When a single arsenic vacancy near the interface of fully strained Al0.25Ga0.75As on (001)-oriented GaAs (6.4-Å depth into GaAs relative to interface 1, bonded to 4 Ga atoms) is calculated with HSE06 (remark: one site in one model; a metastable level; this method missed its lab check), the thermodynamic charge-state transition energy (+1/0) from the valence band top of Al0.25Ga0.75As is 0.89 eV, the (+1/0) charge transition level below the CBM of Al0.25Ga0.75As is 0.68 eV, the thermodynamic charge-state transition energy (0/-1) from the valence band top of GaAs is 0.60 eV, the (0/-1) charge transition level below the CBM of GaAs is 0.65 eV, the thermodynamic charge-state transition energy (0/-1) from the valence band top of Al0.25Ga0.75As is 0.74 eV and the (0/-1) charge transition level below the CBM of Al0.25Ga0.75As is 0.83 eV.